When the (010) surface of rubidium potassium tin antimonide RbK₂SnSb₃ [#8] (10.8 Å film) is calculated with GGA-PBEsol, the average nearest-neighbor distance is 3.108 Å, the film thickness (nucleus to nucleus) is 9.579 Å and the closest atom–atom distance is 2.737 Å.
When an iron atom occupying a vanadium lattice site (9-fold site) in V₃Al intermetallic [#123] (1 in 24) is calculated with GGA-PBEsol, the substitution energy E_sub is 0.03 eV.